DFT results

Q: What does r2SCAN+rVV10 with HSE06 band edges give for Se vacancy in Ge2SeS (space group Pmc21) (in the growth that favours it most)?
A: The E_f(q = +2, E_F = E_VBM) is 0.96 eV, the E_f(q = +1, E_F = E_VBM) is 1.34 eV and the E_f(q = 0, E_F = E_VBM) is 1.73 eV.

Q: What does r2SCAN+rVV10 give for BaCdSn2F8 (space group P2/m)?
A: The single-layer ionisation potential is 6.61 eV, the monolayer electron affinity is 1.67 eV, the layer thickness z_max − z_min from atomic coordinates is 5.50 Å, the interlayer d-spacing of the bulk is 6.12 Å and the minimum interatomic separation between neighbouring layers is 2.77 Å.

Q: What does r2SCAN with HSE06 band edges give for P on Si's site in BeCdSi2P4 (space group I-4) (site 2d at 0 0.5 0.75, in the growth that favours it most) (remark: further charges may be stable)?
A: The E_f(q = +1, E_F = E_VBM) is -0.41 eV, the E_f(q = -1, E_F = E_VBM) is 3.35 eV and the E_f(q = -2, E_F = E_VBM) is 5.99 eV.

Task: estimate the r2SCAN with HSE06 band edges result for a N-for-Se substitution in ZnAl2Se4 (space group I-4) (in the growth limit that most favours this defect).
Answer: E_f(q = +1, E_F = E_VBM) 2.78 eV, E_f(q = 0, E_F = E_VBM) 2.85 eV and E_f(q = -1, E_F = E_VBM) 3.71 eV